## amorphous 5:1:3 indium-gallium-zinc oxide, O atom (bonded to 3 In; 3.27 Å from the defect) at an O vacancy (charge 0; the missing O was bonded to 3 In and 1 Zn; nearest metals In at 1.7 Å, In at 1.8 Å, In at 2.7 Å, Zn at 2.7 Å and In at 3.6 Å)
HSE06 on r2SCAN geometries results
remark: such values missed their lab check; a learned potential made the glass
C_Q(¹⁷O): 4.87 MHz

## NH2/NH-terminated β-Si3N4(0001) with 6.0 NH2 nm⁻² and 6.0 NH nm⁻², surface N atom (bonded to H and Si, and to Hf of the adsorbate; accepting an H bond from N; 0.1 Å above the adsorbate-free surface's top heavy atom) beside the adsorbed product of the step N-H* + Hf(OtBu)4 → N-Hf(OtBu)3* + tBuOH, surface concentration Γ = 0.67 nm⁻²
r2SCAN+rVV10 results
remark: the product may have lower forms
r(N-H): 1.01 Å
r(N-Si): 1.71 Å
length of the N-Hf bond to the adsorbed species: 2.11 Å
H···A hydrogen-bond length (accepted from N): 2.21 Å

## amorphous 3:1:2 indium-gallium-zinc oxide, O atom (bonded to 3 Ga and 1 Zn; to 1 In and 2 Ga without the defect; 2.58 Å from the defect) at an O vacancy holding two H (charge 0; as two H on metals; the missing O was bonded to 1 In, 1 Ga and 2 Zn; nearest metals Zn at 1.9 Å, Ga at 1.9 Å, Zn at 2.2 Å, In at 2.8 Å and Ga at 3.4 Å)
r²SCAN results
remark: not checked against measurements; a learned potential made the glass; with the core hole its sign may differ
initial-state O 1s core-level shift (CLS) from the mean O binding energy in the defect-free film: 0.13 eV
defect-induced initial-state shift in the O 1s binding energy of the same atom: -0.34 eV

## post-reaction complex of the abstraction MoOCl3 + SiH3 → MoOCl2 + SiH3Cl in the gas phase, spin multiplicity 3
PW6B95-D3(BJ)//ωB97X-D3(BJ) results
remark: not checked against measurements
enthalpy minus the summed enthalpies of the isolated reactants, all at 298 K: -155.0 kJ/mol

## amorphous 2:2:1 indium-gallium-zinc oxide, In atom (bonded to 5 O at 2.02 to 2.44 Å), melt-quench model no. 8, without defects
LAK on r2SCAN geometries results
remark: such values missed their lab check, which had only other elements; a learned potential made the glass
¹¹⁵In nuclear quadrupole coupling constant (C_Q): -336 MHz

## O vacancy with added F near the amorphous SiO2/amorphous InGaZnO4 interface, z = 0.7 Å into amorphous InGaZnO4, with z = 0 at interface 2
HSE results
remark: one site in one model; a lower structure may be missing; includes a wider rearrangement of the stack; not checked against measurements
binding energy (positive if bound) relative to interstitial F 3.8 Å into the amorphous SiO2, Fermi level at the VBM of amorphous InGaZnO4: 0.77 eV

## aqueous cleavage of the Si-O bond of Si(OH)2-O in the ring Si(OH)2O(Si(OH)2O)3 (a cluster model of SiO2) by HF with H3O⁺, associative mechanism, 3 additional explicit waters, preformed etchant complex at 1 mol/L
PBE0-D3(BJ)/SMD//B3LYP-D4 results
remark: this method missed its lab check
effective activation Gibbs energy at 25 °C (maximum rise above the lowest preceding minimum, reactants included): 45.7 kJ/mol
common logarithm of the transition-state theory (TST) rate per bond per second with 1 molar pre-associated etchant at 25 °C: 4.8

## a-Al2O3 slab with 7.2 surface OH per nm², reaction O-H* + MoCl5 → O-MoCl4* + HCl at a full inhibitor layer of trichloro(propyl)silane (bound by Si(nPr)Cl3 + H* → SiC3H7Cl2* + HCl; 2.7 per nm²), less one molecule per cell,, surface cell area 1.11 nm²
HSE06-D3(BJ)//r2SCAN+rVV10 results
remark: not checked against measurements; one patch of a glass that a learned potential made; the slab has a lower form
apparent activation energy relative to the separated reactants: -0.44 eV
activation barrier relative to the adsorbed state: 1.10 eV
ΔE_TS, inhibited minus uninhibited surface, each at its best site: 1.00 eV
energy change of reaction from isolated reactants to adsorbed products: -1.27 eV
overall reaction energy, separated reactants to separated products: -1.27 eV

## EtOH adsorbed on Si(100)-(2×1), with one Cl on each dimer atom, not dissociated, surface concentration 0.85E14 cm-2
rev-vdW-DF2//r2SCAN+rVV10 results
remark: not checked against measurements
energy of adsorption, negative when adsorption is favorable: -0.20 eV

## oxygen transfer from adsorbed MoO2I2 to the Si-terminated (10-11) surface of hexagonal MoSi2 to form adsorbed MoOI2
RPBE//rev-vdW-DF2 results
remark: this method puts whole depositions too far uphill
reaction energy with each species adsorbed separately: -0.64 eV

## MnP-type NiSi [Pnma, #62]
HSE results
remark: not checked against measurements
Sharvin conductance per unit area through the (111) plane: 0.616 ×10¹⁵ S/m²
orientation-averaged ballistic conductance per unit area: 0.598 ×10¹⁵ S/m²

## gaseous SiF2(NH2)⁻, singlet, anion of: amidodifluorosilicon
ωB97X-D3(BJ) results
ZPVE: 0.819 eV
harmonic frequency of the softest vibrational mode: 168 cm^-1
highest harmonic frequency: 3617 cm^-1

## Ru(0001) with 4.0 O per nm² on its terrace, etch step *RuO + *O → RuO2(g) (the Ru is an adatom, and takes O from the terrace), 1.01 nm² cell
rev-vdW-DF2//r2SCAN+rVV10 results
remark: not checked against measurements
ΔE_rxn (to adsorbed products): 0.18 eV

## zinc-blende AlAs [F-43m], Se on As's site, charge +1, no free-carrier scattering, 1e20 defects/cm³
PBEsol (partly with r2SCAN force constants) + T-matrix and Boltzmann transport results
remark: the same calculation in r2SCAN missed its lab check on dopants that give free carriers; the defect's scattering is probably a little low; the change in the bonds probably reaches beyond the atoms calculated
lattice thermal conductivity κ_L at 300 K for a boundary mean free path of 20 nm: 7.70 W/(m·K)
lattice thermal conductivity κ_L at 300 K for a boundary mean free path of 100 nm: 19.9 W/(m·K)
lattice thermal conductivity κ_L at 300 K for a boundary mean free path of 1000 nm: 43.5 W/(m·K)

## the gas-phase reaction Mo(MeCp)(CO)2(NO) → Mo(MeCp)(CO)2 + NO
PBE0-D3(BJ) results
Mo-N bond length to the leaving ligand in the reactant: 1.800 Å
sum of Wiberg-Mayer bond orders to the leaving ligand: 1.51
relaxed force constant of the dissociating bond: 521 N/m
Q_Bader(L), L = leaving ligand, reactant geometry: -0.49 e
D_e to unrelaxed fragments: 363 kJ/mol

## the reaction Co(CH3N(CH2)CH2CH2N(CH3)CH3)Cl2* → CoCl2* + CH3N(CH2)CH2CH2N(CH3)CH3* on Co/Si-terminated CoSi(100)
RPBE//rev-vdW-DF2 results
remark: this method puts whole depositions too far uphill
reaction energy with each species adsorbed separately: -0.62 eV

## clean (110) facet of Mo, bis(ethylbenzene)molybdenum adsorbed on a full inhibitor layer of aniline (bound by aniline → C6H6N* + ½ H2; 2.6 per nm²), less one molecule per cell,, surface cell area 1.54 nm²
r2SCAN+rVV10 results
remark: not checked against measurements; a structure isn't fully relaxed
adsorption energy of the intact molecule, negative when bound: -1.43 eV

## amorphous InGaZnO4 of low density (5.53 g/cm³), O atom (bonded to 1 In, 1 Ga and 1 Zn; 2.76 Å from the defect) at an O vacancy (charge 0; the missing O was bonded to 2 In, 1 Ga and 1 Zn; nearest metals Ga at 1.4 Å, Zn at 1.6 Å, In at 2.5 Å, In at 2.9 Å and Ga at 3.1 Å)
LAK on r2SCAN geometries results
remark: such values missed their lab check; a learned potential made the glass
C_Q(¹⁷O): 5.27 MHz

## polar orthorhombic (Pca21) HfO2, (011) film, in-plane biaxial strain +2%, best (lowest) unconstrained path found for reversing P in 32 f.u.
HSE06 on r2SCAN+rVV10 geometries results
calculated bandgap (at the transition state): 6.09 eV

## α-cristobalite SiO2(101) slab bearing 4.9 single silanols (≡Si-OH) per square nanometer of surface, band of the Si-O stretch of OH bonded to Si (mixed with the motion of the slab's own bonds; the higher in wavenumber of 2 such; one mode per cell) at the reacting site after the step O-H* + SiMe2(NMe2)2 → O-SiMe(NMe2)2* + CH4, 1.6 nm² surface cell
rev-vdW-DF2 results
remark: the product may have lower forms
d_avg of the bonds involved in the stretching mode: 1.632 Å

## gaseous Ga(C6H15Sb)(tBu)3 (C6H15Sb has SMILES C[CH2][Sb]([CH2]C)[CH2]C), from the crystal with space group P21/c, 4 formula units per primitive cell
rev-vdW-DF2 results
electric dipole moment: 4.16 D
Ga-C bond length (avg.): 2.056 Å
Ga-Sb bond length (avg.): 2.874 Å

## Ge-doped 4H-SiC (P6₃mc, 1.56% of C sites substituted, 7.6×10²⁰ cm⁻³), periodic neutral impurity centers of 3m symmetry, pseudo-cubic site with a first shell of 4 Si, pristine r2SCAN lattice vectors, non-SOC calculation
TASK on r2SCAN geometries results
remark: not checked against measurements; another form is close in energy, and other methods may prefer it
energy shift on doping of the lowest component of the split conduction band minimum: -0.043 eV
spectral weight of the lowest sublevel of the split CBM: 27 %
shift of the second-lowest split CBM level upon doping: -0.003 eV
CB-edge spectral weight in the 2nd-lowest split level: 61 %

## gas-phase ionizing electron–WH4 collision yielding H + WH3⁺ + 2e with the ion in a rearranged structure
ωB97M-V//ωB97X-D3(BJ) results
remark: not checked against measurements; a ground state's spin is unsure
reaction threshold energy from thermochemistry at 0 K: 11.57 eV

## lone manganese atom on a free-standing one-layer h-BN membrane with a 21.8° pentagon/heptagon tilt grain boundary of the B-B bonded type, at the top of the penetration barrier
r2SCAN+rVV10 results
energy cost of deforming the sheet: 5.02 eV

## aqueous [GeF4(H2O)2], octahedral, singlet
B3LYP-D4/C-PCM with no outer waters results
d_min(Ge–F): 1.784 Å
maximum bond length r_max(Ge–F): 1.789 Å
length of the Ge–O(aqua) bond: 2.029 Å

## gas-phase reaction InMe2(NC4H8) → InMe2 + NC4H8, NC4H8: pyrrolidino
CCSD(T)//PBE0-D3(BJ) results
remark: not checked against measurements
bond-breaking enthalpy at 298 K: 266.5 kJ/mol

## bcc W(110)/W(110) interface with 7 × 10¹⁴ C atoms/cm² between the two sides, written bottom/top, parallel close-packed rows
r2SCAN + Landauer transport results
remark: this method missed its lab check on sharp joins of pure metals; an idealized interface
RA: 1.12 fΩ m²
average probability of electron reflection: 47.2 %
Landauer–Büttiker conductance per unit area: 0.4228 ×10¹⁵ S/m²

## the reaction acac* + HI* → Hacac* + I* on Ir(111), Hacac: acetylacetone (enol), acac: acetylacetonate
rev-vdW-DF2 results
remark: this method missed its lab check; the path may rise further; only an estimate, as no saddle converged
E_act vs. separately adsorbed reactants: 0.65 eV

## cubic diamond (C), substitutional molybdenum dopant, net spin moment: 1 μB for charge +1, 2 μB for charge 0
HISS results
offset ΔQ of the potential energy curve minima for charge states +1 and 0: 0.37 amu^½ Å
maximum ionic displacement between the +1 and 0 charge states: 0.03 Å

## the reaction PF* → F* + P* on Si-terminated CoSi2(111)
harmonic transition-state theory on r2SCAN+rVV10//rev-vdW-DF2 results
remark: the same calculation in rev-vdW-DF2 missed its lab check on barriers
base-10 logarithm of the forward reaction rate constant in s⁻¹ at 200 °C: 8.0
base-10 logarithm of the forward reaction rate constant in s⁻¹ at 300 °C: 8.8
base-10 logarithm of the forward reaction rate constant in s⁻¹ at 400 °C: 9.4
log₁₀(k_−1/s⁻¹), reverse step, per site with θ = 1 for each reacting adsorbate, T = 300 °C: 3.1

## wurtzite ZnO [P63mc], Ag on Zn's site next to interstitial H, charge 0, Cs symmetry, local vibrational mode: the 2nd highest of 4, a bend or wag of H across its bond to O
RPBE at r2SCAN's lattice results
mode frequency (harmonic): 732 cm^-1

## wurtzite GaN alloyed with Be at 2.08% of the metal sites and O at 2.08% of the non-metal sites, zero pressure, single Ga47BeN47O SQS realization, uniform (no nucleation or domain walls) switching through the layered hexagonal structure
r2SCAN+rVV10 results
anion switching displacement relative to the cations (mean): 1.275 Å
path-averaged dynamical charge of the anion: -2.94 e